Computed values

| Crystal | Symmetry | Case | Functional | Result |
|---|---|---|---|---|
| triclinic Si$_{39}$BC$_{39}$As | P1, triclinic | - | hybrid DFT (HSE06) | calculated band gap E$_{g}$ 2.81 eV |
| monoclinic SrHgCd$_{2}$GeS$_{6}$ | Cc, monoclinic | - | hybrid DFT (HSE06) | calculated band gap E$_{g}$ 2.75 eV |
| tetragonal Hf$_{2}$GaAs$_{3}$ | P-4m2, tetragonal | - | r2SCAN+rVV10 | ρ$_{calc}$ 9.85 g/cm^3; formation energy ΔE$_{cp}$ relative to the most competing phases 94 meV/atom; cohesive energy of the solid 5.10 eV/atom; DOS at the Fermi level 0.29 per eV per atom |
| hexagonal Ca$_{5}$P$_{3}$ | P6$_{3}$/mcm, hexagonal | - | r2SCAN+rVV10 | ρ$_{calc}$ 2.49 g/cm^3; formation energy ΔE$_{cp}$ relative to the most competing phases -31 meV/atom; cohesive energy of the solid 3.99 eV/atom; DOS at the Fermi level 0.05 per eV per atom |
| cubic CeTh$_{3}$O$_{8}$ | Pm-3m, cubic | (111) slab | DFT (r2SCAN) | ionisation energy 6.18 eV |
| BeThO3 | Pm-3m | - | DFT (r2SCAN) | formation energy from the elements -3.31 eV/atom |
| triclinic Ti$_{14}$Nb$_{5}$O$_{4}$N$_{17}$ | P-1, triclinic | (3-12) slab | DFT (r2SCAN) | E$_{surf}$ 1.37 J/m2 |
| tetragonal bismuth pyrostannate | P4$_{1}$2$_{1}$2, tetragonal | - | DFT (r2SCAN) | formation energy from the elements -1.62 eV/atom |